Calculated properties

crystal, method, energy from the start [eV]
"Si: the Si(001) surface with 1 C, 1 Si, 1 Sn and 2 H added, structure 85f3ce", PBEsol, -1.74
"HfO2: polar orthorhombic HfO2 with 1 N added and 3 O removed, in charge state −1, structure 12aa43", PBEsol, -0.47
"GaN: GaN with 4 H added, structure 2618df", PBEsol, -0.26
"SiO2: α-quartz with 1 O and 3 H added, and 1 Si removed, structure 31ae23", r²SCAN, -0.29